PBEsol on HSE06 geometries run on β-silicon carbide, native carbon interstitial (C_i), 3C polytype, charge 0, spin 1, about D2d symmetry, nucleus: Si with 4 C at 1.85 to 1.89 Å, 4.37 Å from the atom with the most spin, mean of 8 alike (remark: not a gapped ground state in this method; the isotropic part lacks core polarization) finished: ²⁹Si isotropic hyperfine coupling constant = -7.17 MHz, anisotropic ²⁹Si hyperfine constant b (A∥ = a + 2b) = -0.70 MHz
B2GP-PLYP-D3(BJ)//ωB97X-D3(BJ) run on gas-phase dissociative electron attachment e⁻ + ZnH(OSiMe3) → Zn(OSiMe3)⁻ + H (remark: not checked against measurements) finished: thermochemical reaction threshold ΔE(0 K) = 1.50 eV